DFT results

PBE0 run on HfO2 (Pca21, No. 29), vacancy–Ti complex (V_Hf–Ti_Hf) (remark: Ti_Hf–v_Hf(-5) may not be converged; Ti_Hf–v_Hf can rearrange into a lower defect; v_Hf(-4) may not be converged; v_Hf can rearrange into a lower defect) finished: association energy ((Ti_Hf–V_Hf)⁵⁻ formed from Ti_Hf⁻ + V_Hf⁴⁻, positive = bound) = -0.40 eV